When BaHgIn3 (I4mm) is calculated with DFT-r2SCAN, the ΔHf is -0.51 eV atom⁻¹.
When Ta5Ni2Ge3 (C2/m) is calculated with DFT-r2SCAN, the net magnetic moment μ is 0.00 μB per atom.
We ran DFT-PBE on Co6PtGe (Pmm2) and found that its D_calc is 10.87 g cm⁻³, its energy above the lowest-energy combination of other phases is 61 meV atom⁻¹, its cohesive energy (E_coh) is 4.98 eV atom⁻¹ and its electronic density of states at the Fermi level N(EF) is 1.27 per eV per atom.
We ran r²SCAN+rVV10 on PbFCl-type BiOBr and found that its net magnetic moment μ is 0.00 μB per atom.
When BaSiSe3 (C2/m) is calculated with r²SCAN+rVV10, the ΔHf is -1.32 eV atom⁻¹.
When K2TlTaS4 (I-42m) is calculated with r²SCAN+rVV10, the ΔHf is -1.23 eV atom⁻¹.
When Eu2Ti2O7 (C2/m) is calculated with DFT-PBEsol, the ΔE(f → empty bands) in the Hubbard-I limit is 8.2 eV.
When Rh2MoO6 (P-31m) is calculated with DFT-r2SCAN, the net magnetic moment μ is 0.00 μB per atom.
When NaTlS2 (P63/mmc) is calculated with DFT-HSE06, the computed band gap is 1.45 eV.
When Ti2ClF5 (C2/m) is calculated with r²SCAN+rVV10, the mean atomic volume is 15.6 A^3/atom.
We ran DFT-r2SCAN on K3BAs2 (Immm) and found that its mean atomic volume is 31.8 A^3/atom.
When KLaAlF7 (P2_1) is calculated with r²SCANh, the mean atomic volume is 13.9 A^3/atom.
We ran DFT-HSE06 on CsTl2I4 (I4/mmm) and found that its computed Eg^dir is 1.20 eV.
We ran DFT-r2SCAN on LiBePO4 (Pc) and found that its ΔHf is -2.69 eV atom⁻¹.
We ran DFT-r2SCAN on MnSe (P6_3mc) and found that its largest local moment is 4.26 μ_B, its saturation magnetization is 0.00 T and its ferromagnetic stabilization energy relative to the lowest competing magnetic order is -123 meV per magnetic atom.
When ZrCl3 (P6_3/mcm) is calculated with r²SCAN+rVV10, the ΔHf is -2.11 eV atom⁻¹. Measurements on ZrCl3 (ZrI3 type) find a formation enthalpy of -710 kJ/mol.